Simulation summary

When an isolated sheet of NbS₂Te₂W (space group Cm) (1 layer) is calculated with rev-vdW-DF2, the formation energy is -0.5 eV per atom.
We ran PBE on a neutral Si vacancy (site 3 of 3) in Pd2Ni2GeSi3 (space group Pm) (32-atom cell, from the pure elements) and found that its E_form is 1.1 eV.
When silicon-site gallium (site 1 of 3) in moissanite-6H (silicon carbide) (4.17% Ga) is calculated with PBE, the a is 3.100 Å, the lattice parameter c is 15.27 Å and the lattice volume change on a per-atom basis is 0.841 %.
We ran r2SCAN on a CoFeNi(1 0 0) slab (space group I4mm) (4.9 Å film) and found that its density of electronic states g(E) within roughly 0.2 eV on either side of the Fermi level is 0.913 states/eV per atom, its degree of spin polarisation around EF is -64.49 % and its maximum site-projected spin moment is 3.054 μB.
We ran r2SCAN on a neutral Ge vacancy in MoGeSi (space group I4mm) (27-atom cell) and found that its density of electronic states g(E) within roughly 0.4 eV on either side of the Fermi level is 0.383 states/eV per atom.
We ran HSE06@PBE on Mg₃N₈Si₂Sn₂Zn (space group C2) and found that its computed E_gap is 3.0 eV.
When a neutral native oxygen interstitial in HfO₈SiZr₂ (space group I-4) (24-atom cell, from the pure elements) is calculated with RPBE (remark: doubtful: it includes the strain energy of another functional's geometry), the E_form is 3.0 eV.
When a BiPb(1 1 0) slab (space group P4/mmm) (12.5 Å film) is calculated with PBEsol (remark: doubtful: the k-mesh, or the interpolation on it, may be too coarse), the density of electronic states g(E) within roughly 0.2 eV on either side of the Fermi level is 0.593 states/eV per atom.
We ran PET-OMAD-S (machine-learned potential) on C₅Ta₃Ti₂ (space group C2/m) and found that its compression modulus is 272 GPa.
We ran r2SCAN on a neutral native silicon interstitial in Co₂Ni₃Si₁₀ (space group C2/m) (45-atom cell, from the pure elements) (remark: doubtful: it includes the strain energy of another functional's geometry) and found that its E_form is 3.9 eV.
We ran PBEsol on a (001) slab of B₄Co₂Mo (about 12 Å thick, with Mn for the outermost Co) and found that its average nearest-neighbor distance ⟨dNN⟩ is 1.936 Å, its distance between the outermost atomic planes is 10.76 Å and its shortest interatomic distance between a substituted site and the remainder of the film is 2.022 Å.
We ran PBE on a C₂SiTa(11-20) slab (space group P3m1) (8.0 Å film) and found that its density of electronic states g(E) within roughly 0.2 eV on either side of the Fermi level is 0.250 states/eV per atom.
When LaIn2ScO6 (space group R3) is calculated with LDA (remark: doubtful: it includes the strain energy of another functional's geometry), the ΔE_mix vs. R3 In₃ScO₆ and R3 La₃ScO₆ is -4.114 meV atom⁻¹.
We ran PBE on neutral hydrogen at an interstitial site in CuMgO₂ (space group I4₁/amd) (32-atom cell, from the pure elements) (remark: doubtful: it includes the strain energy of another functional's geometry) and found that its E_form is 0.4 eV.
When an AsGa₂N(1 1 0) slab (space group C2/m) (3.4 Å film) is calculated with PBEsol, the surface energy is 0.7 J/m^2.
When the (1 1 0) facet of titanium dioxide (anatase) (5.4 Å film) is calculated with PBE, the surface energy is 0.9 J/m^2. Experimentally, TiO2 (anatase, I41/amd) has a mean surface energy of 0.74 J/m² (anhydrous surface).
We ran PBE on zinc-site indium in CdHgS₃Zn (space group P3m1) (under +2% of biaxial strain in the (0001) plane (on the ordered crystal's own axes), 1 in 4) and found that its computed HOMO-LUMO energy gap ΔEHL is 0.000 eV and its computed largest energy gap near the Fermi level is 0.275 eV.
When the (001) surface of PtS2 (space group Pnnm) (5.5 Å film) is calculated with PBEsol, the vacuum work function is 5.1 eV.
When aluminum-site cadmium (next to 4 Ag and 8 Al) in Ag₃Al₄ (space group I4/mmm) (1 in 20) is calculated with PET-OMAD-S (machine-learned potential), the substitutional energy is 0.3 eV.
We ran PBE on NbO₈TaY₂ (space group P1) and found that its electron effective mass is 1.84 m_0.
When AlC₄Nb₆Si (space group P-6m2) is calculated with PBE, the a is 3.134 Å and the lattice parameter c is 18.75 Å.
We ran PW91 on arsenic-site tin (site 5 of 5) in Al₃As₅Ga₃P (space group P3m1) (6.67% Sn) (remark: doubtful: the moment doesn't fit the electron count, so bands are partly filled on this k-mesh) and found that its cell spin magnetic moment is 0.555 μB and its maximum site-projected spin moment is 0.073 μB.
When a CoFe₂Mn₂(1 0 0) slab (space group C2/m) (11.5 Å film) is calculated with WC, the vacuum work function is 3.7 eV.
We ran r²SCAN+rVV10 on S₃TeW₂ (space group Pmn2₁) and found that its direction-averaged hole mass mh (harmonic mean) is 0.791 m_0.